Computed values

| Compound | Space group | Theory | Incompressibility [GPa] |
|---|---|---|---|
| TiTaNi2AlSi3 | Pmm2 | r2SCAN meta-GGA | 171 |